The (001) surface of EuI2 (Pnma) (8.2 Å film) was studied in r2SCAN, where its ionization potential (IP) equals 4.07 eV.
In2PBi (1 1 0) (I-42d) (4.5 Å film) was studied in PBEsol, where its ionization potential (IP) equals 4.84 eV.
The (110) surface of Rb2VF2Cl4 (C2/m) (16.8 Å film) was studied in r2SCAN, where its ionization potential (IP) equals 6.34 eV.
Within r2SCAN, RuSeTe (0 0 1) (P213) (6.2 Å film) is found to have an ionization potential (IP) of 4.96 eV.
Within r²SCAN+D3(BJ)-ATM, BaH4O2Br2 (0 0 1) (C2/c) (11.4 Å film) is found to have an ionization potential (IP) of 6.75 eV.
Within LDA, a (010) film of Ga3Al2NP4 (about 8 Å thick (on the ordered crystal's own axes), with Sb for the outermost P) is found to have an ionization potential (IP) of 5.01 eV.
Within r2SCAN, Mg2ZnO3 (1 0 0) (Cmc21) (9.8 Å film) is found to have an ionization potential (IP) of 5.61 eV.
Within HSE06, Sr2CuCrO3S (1 0 0) (P4/nmm) (7.7 Å film) is found to have an ionization potential (IP) of 4.18 eV.
NaCl-type SrS (1 1 0) (8.4 Å film) was studied in HSE06, where its ionization potential (IP) equals 4.79 eV.
Within r²SCAN+rVV10, FeSeS (0 0 1) (P213) (5.5 Å film) is found to have an ionization potential (IP) of 5.12 eV.
Pb2CdSeTe2 (1 1 0) (C2/m) (12.5 Å film) was studied in HISS, where its ionization potential (IP) equals 5.30 eV.
Se-site As (AsSe) (site 1 of 2) in a sheet of In2SSe2 (1 in 8) was studied in TASK (remark: doubtful), where its ionization potential (IP) equals 5.96 eV.
Within HISS, In4N3As (11-20) (P3m1) (3.7 Å film) is found to have an ionization potential (IP) of 6.16 eV.
SbAlTe3 (1 0 0) (P-1) (8.1 Å film) was studied in N12-SX, where its ionization potential (IP) equals 5.52 eV.
A sheet of Sn3S4Se2 (R3) (1 layer) was studied in HISS (remark: doubtful), where its ionization potential (IP) equals 7.22 eV.
RbTlAu2I4 (0 0 1) (I222) (4.3 Å film) was studied in HSE06, where its ionization potential (IP) equals 6.54 eV.